Calculated properties

Cl₂ adsorbed on bare Ti-terminated TiN(111) (coverage 1.08 per nm², reacted: split into 2 × Cl (on Ti), 1 Cl-Cl bond opened) was studied in vdW-DF2, where its length of the shortest adsorbate-to-surface Cl-Ti bond equals 2.56 Å.